Computed values

compound & case & theory & remark & ¹⁷O a$_{iso}$ [MHz] & smallest-magnitude ¹⁷O A-tensor principal component [MHz] & principal ¹⁷O hyperfine coupling constant of intermediate magnitude [MHz] & ¹⁷O hyperfine principal value (largest in magnitude) [MHz] \\
\hline
non-crystalline Ga$_2$O$_3$ & O atom (neighbours Ga at 1.82 Å (which has 4 O), Ga at 1.88 Å (4 O), Ga at 1.98 Å (5 O); 2.35 Å from the defect) at interstitial H (charge 0; as unbonded H; nearest metals Ga at 2.4 Å, Ga at 2.7 Å, Ga at 2.8 Å, Ga at 2.9 Å and Ga at 3.0 Å) & DFT (r2SCAN) & a learned potential made the glass; this form is never the stable one in HSE06 & -42.0 & -31.9 & -32.6 & -61.6 \\